Simulation summary

| Crystal | Space group | Method | Remark | ΔH_mix relative to Sr₃TaN₃ (Cmcm) and Ba₃TaN₃ (Cmcm) [meV per atom] |
|---|---|---|---|---|
| Ba1 N3 Sr2 Ta1 | Amm2 | LAK | doubtful: it includes the strain energy of another functional's geometry | 27.10 |
| ordered Ba₂.₅Sr₀.₅TaN₃ | Amm2 | BLYP | doubtful: it includes the strain energy of another functional's geometry | 14.19 |